First-principles data

According to r2SCAN on r2SCAN+rVV10 geometries, intact adsorbed BF3 on half-monolayer (2×1) phase of O in triply coordinated sites on Mo(110) (adsorption density 0.89 nm⁻²) has a work function with the adsorbate of 5.77 eV.

According to LAK on r2SCAN geometries, a Zn atom (bonded to 4 O; 3.62 Å from the defect) at an O vacancy holding two H (charge +2; as one H on metal and a hydroxyl; the missing O was bonded to 3 In; nearest metals In at 2.1 Å, In at 2.2 Å, In at 2.9 Å, Zn at 3.5 Å and In at 3.6 Å) in In-Zn-O in the amorphous phase (In:Zn at. ratio 1:5) (remark: such values missed their lab check; a learned potential made the glass) has a quadrupole coupling C_Q of ⁶⁷Zn of 23.4 MHz.

According to transition-state theory on ωB97M-V//r2SCAN+rVV10, the reaction [C4H8O]H* + MoO2Cl2 → [C4H8O]MoO2Cl* + HCl at a full inhibitor layer of butanal (bound by butanal + H* → C4H9O*; 3.0 per nm²) on hydroxylated monoclinic ZrO2(-111) facet bearing 4.5 bridging OH groups per square nanometer (in-plane cell area 1.33 nm², pressure of the gas 10 Pa) (remark: not checked against measurements; with estimated vibrations) has a log10 of the net rate per site in s⁻¹, ignoring competing reactions (250 °C) of 4.2, a log10 of the net rate per site in s⁻¹, ignoring competing reactions (400 °C) of 4.2 and a log10 of the net rate per site in s⁻¹, ignoring competing reactions (550 °C) of 4.1.

At the transition-state theory on rev-vdW-DF2//r2SCAN+rVV10 level, H2 adsorbed on AlN(0001), with NH2 on three in four of the top Al atoms and NH3 on the rest, carrying the product of N-H* + MoCl5 → N-MoCl4* + HCl (1.00 nm² cell, gas at 10 Pa) (remark: not checked against measurements; the polar slab has an unscreened field; the precursor's own reaction is doubtful) shows a log10 of the equilibrium fractional coverage by the intact molecule, ignoring reactions (250 °C) of -7.7.

According to PBEsol (partly with r2SCAN force constants) + T-matrix and Boltzmann transport, a substitutional Cr impurity at the Si site (CrSi) in 4H-silicon carbide (4H, Si(h) site, neutral charge state, 2 unpaired electrons, directionally averaged) (remark: the same calculation in r2SCAN missed its lab check; leaves out scattering by the defect's spin or reorientation; from a small supercell, whose images affect the defect strongly) has a lattice thermal conductivity at 300 K (1e17 defects/cm³) of 425 W/(m K), a lattice thermal conductivity at 300 K (1e18 defects/cm³) of 418 W/(m K), a lattice thermal conductivity at 300 K (1e19 defects/cm³) of 371 W/(m K), a lattice thermal conductivity at 300 K (1e20 defects/cm³) of 235 W/(m K) and a lattice thermal conductivity at 300 K (1e21 defects/cm³) of 109 W/(m K).

According to GGA-PBEsol, polar orthorhombic (Pca21) Hf0.5Zr0.5O2 with Lu on 6.25% of the cation sites and compensating vacancies on 1.56% of the O sites ((001) film at 0% biaxial strain, one quasi-random Hf15Zr15Lu2O63 cell) (remark: not checked against measurements) has a mean static permittivity (at fixed strain) of 23.8, a static permittivity normal to the film (at fixed strain) of 24.9, a mean optical permittivity of 5.25, a static permittivity along the long axis a (at fixed strain) of 20.9, a static permittivity along b (at fixed strain) of 25.7 and a static permittivity along the polar axis c (at fixed strain) of 24.9.

According to CCSD(T)//ωB97X-D3(BJ), cleavage of the MoF–O bond in gas-phase MoOF (remark: not checked against measurements; some of this molecule's thresholds have a large triples correction) has a bond dissociation energy at 0 K of 6.62 eV.

At the r2SCAN + transition-state theory level, H_i in a-InGaZnO4 (number of atoms: 168, sample index: 5) (remark: a learned potential made the glass; the activation energy is too high, to judge by measurements) shows a log10 of the defect's diffusivity in cm²/s (at 100 °C, Fermi level at the conduction band minimum, with trapping at charge -1) of -17.4, a log10 of the defect's diffusivity in cm²/s (at 200 °C, Fermi level at the conduction band minimum, with trapping at charge -1) of -14.1, a log10 of the defect's diffusivity in cm²/s (at 300 °C, Fermi level at the conduction band minimum, with trapping at charge -1) of -12.0 and a log10 of the defect's diffusivity in cm²/s (at 400 °C, Fermi level at the conduction band minimum, with trapping at charge -1) of -10.5.